Formula, Space group, Functional, Result
Sc4CBiSb, "Cmcm, No. 63", r2SCAN meta-GGA, average atomic basin volume of scandium from Bader analysis 12.1 Å³; average atomic basin volume of carbon from Bader analysis 16.8 Å³; average atomic basin volume of bismuth from Bader analysis 42.5 Å³; average atomic basin volume of antimony from Bader analysis 42.1 Å³
SrMgIn, "P-62m, No. 189", r2SCAN meta-GGA, B0 33 GPa